Simulation summary

1. MgSn3O4 [Amm2]: rev-vdW-DF2 electron band mass 0.33 m₀